## BIrNSr (P4/nmm)
r2SCAN results
modulus of the iridium nuclear quadrupole coupling e²Qq/h: 293 MHz
highest Ir NQR frequency: 147 MHz
electric field gradient (EFG) Vzz at boron nuclei: -2.03 ×10²¹ V/m²
modulus of the boron nuclear quadrupole coupling e²Qq/h: 2.00 MHz
highest B NQR frequency: 0.998 MHz

## Ge7Si25 (P1), hole carriers
r2SCAN+SOC results
remark: The undoped crystal's own electrons and holes change the coefficient by 10 μV/K or more up to 10¹⁹ per cm³ at 900 K, and the second set's often at heavier doping and lower temperature too. Those values hang on the gap, and on giving electrons and holes the same relaxation time. r2SCAN usually makes a gap too narrow. HSE06 gives these bands a gap of 1.04 eV
peak relaxation-time-normalized power factor at 300 K with S at least 100 μV K⁻¹ in absolute value: 13 ×10¹⁰ W/(m K² s)

## Hg(SeH)Br (Cm)
r2SCAN+rVV10 results
electric field gradient (EFG) Vzz at mercury nuclei: 54.4 ×10²¹ V/m²
asymmetry parameter η of the Hg EFG tensor: 0.11
modulus of the mercury nuclear quadrupole coupling e²Qq/h: 509 MHz
highest Hg NQR frequency: 255 MHz

## AgCu2NbSe4 (P-42m), magnesium dopant on a copper site
r2SCAN+rVV10 with HSE06 band edges results
remark: further charges may be stable
number of unpaired electrons (q = -1): 2